Computed values

PBEsol+DMFT run on AuNi2 (P-3m1) finished: largest lasting moment of a d shell in the paramagnet = 0.407 μB, largest instantaneous moment of a d shell = 1.032 μB, mass enhancement of the quasiparticles = 2.826
PBEsol+DMFT run on C54 titanium disilicide (Fddd) finished: largest lasting moment of a d shell in the paramagnet = 0.062 μB, largest instantaneous moment of a d shell = 1.638 μB, mass enhancement of the quasiparticles = 1.097
PBEsol+DMFT run on BaPb2Rh3 (P6/mmm) finished: largest lasting moment of a d shell in the paramagnet = 0.066 μB, largest instantaneous moment of a d shell = 1.113 μB, mass enhancement of the quasiparticles = 1.125
PBEsol+DMFT run on CoFeMgNb (P4/mmm), 2 + 2 superlattice finished: largest lasting moment of a d shell in the paramagnet = 0.202 μB, largest instantaneous moment of a d shell = 1.747 μB, mass enhancement of the quasiparticles = 1.426
PBEsol+DMFT run on AuFeNiPd3 (Pmmm), 1 + 1 superlattice finished: largest lasting moment of a d shell in the paramagnet = 2.949 μB, largest instantaneous moment of a d shell = 3.062 μB
PBEsol+DMFT run on Br6CdCs2Mn (P-6m2), 2 + 2 superlattice (remark: not the ground state) finished: largest lasting moment of a d shell in the paramagnet = 4.869 μB, largest instantaneous moment of a d shell = 4.882 μB